Computed values

## Ru(CH3C(CH)C(CH2)CH3)(CO)3(ads) → Ru(CO)3(ads) + CH3C(CH)C(CH2)CH3(ads) on Ru(10-15)
r2SCAN+rVV10//rev-vdW-DF2 results
remark: the same calculation in rev-vdW-DF2 missed its lab check
ETS − EIS, with the adsorbed reactant as initial state: 0.47 eV

## the reaction MoF2* → MoF* + F* on Mo(110) precovered with 10.7 C per nm², 1.12 nm² cell
RPBE//rev-vdW-DF2 results
remark: the surface itself rearranges; the layer rearranges into a higher form than its reference, and a lower one may exist; the layer has a lower arrangement that the search missed; may include a further rebuilding of the surface; the saddle is mainly another motion than the bond's breaking
ETS − EIS, with the adsorbed reactant as initial state: 0.24 eV